Simulation summary

| Crystal | Symmetry | System | Method | Remark | Result |
|---|---|---|---|---|---|
| Rb2AgCuBr4Cl2 | I4/mmm | Te atom occupying a Cl lattice site, 1-in-8 replacement | WC | doubtful | cell spin magnetic moment 0.021 μ_B; maximum local spin moment 0.004 μ_B |
| Sr4PSbI2 | P2/m | Ge atom occupying a Sb lattice site, 1-in-4 replacement | PBEsol | - | cell spin magnetic moment 1 μ_B; maximum local spin moment 0.398 μ_B |
| FeSi2 | Cmce | Br substituting for Fe (site 2 of 2), 1 in 16 | MVS | - | cell spin magnetic moment 1.01 μ_B; maximum local spin moment 0.538 μ_B |
| NaNiSO4F | C2/c | neutral vacancy on the F sublattice, 32-atom supercell | r²SCAN+rVV10 | not the ground state | cell spin magnetic moment 7 μ_B; maximum local spin moment 1.726 μ_B |
| GaAl2AsSb2 | P3m1 | S substituting for As (next to 4 Al), 1 in 8 | r²SCAN+D3(BJ)-ATM | doubtful | cell spin magnetic moment 0.387 μ_B; maximum local spin moment 0.022 μ_B |
| MnFeSi4 | P4/mmm | Pb substituting for Si (next to 4 Mn and 1 Si), 1 in 36 | PBEsol | doubtful | cell spin magnetic moment 4.259 μ_B |
| Cs2CdS2 | Ibam | neutral vacancy on the Cd sublattice, 50-atom supercell | PBEsol | - | cell spin magnetic moment 1.998 μ_B; maximum local spin moment 0.195 μ_B |
| reidite (ZrSiO4) | - | Br atom occupying an O lattice site, 1-in-16 replacement | PBEsol | - | cell spin magnetic moment 1 μ_B; maximum local spin moment 0.241 μ_B |